{"formula": "thermal atomic layer deposition of iridium on the Ir(111) surface from Ir(MeCp)(chd) followed by HI and then H2", "case": "doses: 10 Pa for 2 s then 100 Pa for 10 s then 100 Pa for 10 s, with 5 s purges, chd: 1,3-cyclohexadiene", "xc": "a mean-field microkinetic model on r²SCAN+rVV10//rev-vdW-DF2 (worse than guessing on published processes)", "remark": "this model missed its lab check; the model has no sink for the precursor's carbon, so any that stays limits growth; no growth of Ir; that may be false, as this functional puts deposition too far uphill", "net areal density of Ir atoms added per cycle at 200 °C [atoms/nm²]": 0.00}